Calculated properties

Within LAK ΔSCF on r²SCAN geometries, an In atom (with a share of the trapped electrons; neighbours O at 2.09, 2.10, 2.21, 2.32 and 2.49 Å; nearest metal In at 2.89 Å; 4.07 Å from the defect) at interstitial H (charge -1; as a hydroxyl; nearest metals Zn at 2.6 Å, In at 2.7 Å, In at 3.0 Å, In at 3.1 Å and In at 3.1 Å) in amorphous In-Ga-Zn oxide (In:Ga:Zn = 2:1:1) (remark: not checked against measurements; a learned potential made the glass; metals trap two of the electrons, and in HSE06 such forms are almost never as stable as charge +1; includes a lasting rearrangement of the glass; without the cell's charged background, about 0.2 eV higher per unit of positive charge) is found to have a core-level In 3d binding-energy shift (relative to its element's mean in the defect-free film) of -0.52 eV.